Simulation summary

| Crystal | Case | Theory | Remark | Infrared intensity (per cell, field normal to the surface) [km/mol] |
|---|---|---|---|---|
| Si(001)-2×1 with all other surface sites capped by Cl | band of the Se-H stretch of SeH bonded to Si (one mode per cell) at the reacting site after the step H2Se(g) → SeH* + H* (at the two atoms of one dimer (bare Si and bare Si)), cell area 2.4 nm² | DFT (PBEsol) | not checked against measurements; the product may have lower forms | 0.0 |
| α-cristobalite SiO2(101) slab bearing 4.9 single silanols (≡Si-OH) per square nanometer of surface | band of the antisymmetric C-H stretch of CH3 bonded to C (the higher in wavenumber of 2 such; 2 modes per cell) at the reacting site after the step O-H* + Hf(MeCp)2Me(OMe) → O-Hf(MeCp)2(OMe)* + CH4, cell area 1.6 nm² | DFT (PBEsol) | not checked against measurements; the product may have lower forms | 0.7 |
| β-Si3N4(0001) with 6.0 NH2/nm² and 6.0 NH/nm² | band of the bend of NH bonded to two Si (one mode per cell) at the reacting site before the step N-H* + SiH3(NiPr2) → N-SiH3* + HNiPr2, cell area 1.5 nm² | rev-vdW-DF2 | not checked against measurements | 9.7 |
| (2×1)-reconstructed Si0.5Ge0.5(100) surface with each dimer atom capped by a single H | band of the Si-H stretch of SiH bonded to three Ge (one mode per cell) at the reacting site before the step Si-H* + SiMe3(NMe2) → Si-SiMe3* + HNMe2, cell area 1.2 nm² | DFT (PBEsol) | not checked against measurements; one random arrangement of the alloy | 14 |
| clean AlAs(110) | band of the umbrella of CH3 bonded to C (3 modes per cell) at the reacting site after the step AsH2C(CH3)3(g) → AsHC(CH3)3* + H* (at two bonded surface atoms (bare Al and bare As)), cell area 1.4 nm² | r2SCAN+rVV10 | not checked against measurements; the product may have lower forms | 3.1 |
| hydroxylated monoclinic HfO2(-111), with 2.3 terminal OH and 2.3 bridging OH per nm² | band of the bend of OH bonded to two Hf (the higher in wavenumber of 2 such; one mode per cell) at the reacting site before the step O-H* + SiMe3Cl → O-SiMe3* + HCl, 1.3 nm² cell | r2SCAN+rVV10 | not checked against measurements | 0.4 |
| OH/H-terminated Ge(100)-(2×1) (one of each per dimer, all OH on the same side of the dimer row) | band of the bend of OH bonded to Ge (4 modes per cell) at the reacting site before the step O-H* + HfCl4 → O-HfCl3* + HCl, cell area 1.3 nm² | rev-vdW-DF2 | not checked against measurements | 120 |
| hydrogen-covered (0001) face of 4H-SiC with bilayer-height steps | band of the bend of CH bonded to three Si (2 modes per cell) at the reacting site before the step H* + H* → H2(g) (at an atom of a step's edge and the lower terrace's nearest (C-H and Si-H); with very narrow terraces), cell area 2.6 nm² | rev-vdW-DF2 | not checked against measurements | 10 |
| hydroxylated w-ZnO(10-10) with terminal OH, bridging OH and H2O coverages of 3.0, 3.0 and 3.0 nm⁻² respectively | band of the torsion of OH2 bonded to Zn (mixed with the bend of OH bonded to Zn; 4 modes per cell), cell area 1.3 nm² | r2SCAN+rVV10 | not checked against measurements | 20 |
| AlN(0001), with NH2 on three in four of the top Al atoms and NH3 on the rest | band of the scissor of NH2 bonded to Al (the lower in wavenumber of 2 such; 6 modes per cell), 1.0 nm² cell | r2SCAN+rVV10 | not checked against measurements; the slab has an unscreened polarization field | 83 |
| clean Si0.25Ge0.75(001)-2×1 | band of the rock of SiH3 bonded to Si (2 modes per cell) at the reacting site after the step Si2H6(g) → Si2H5* + H* (at the two atoms of one dimer (bare Si and bare Si)), cell area 2.5 nm² | DFT (PBEsol) | not checked against measurements; the product may have lower forms | 1.8 |
| hydroxylated monoclinic ZrO2(-111), with 2.3 terminal OH, 2.3 bridging OH and 2.3 H2O per nm² | band of the O-H stretch of OH bonded to Zr (3 modes per cell), 1.3 nm² cell | r2SCAN+rVV10 | not checked against measurements | 23 |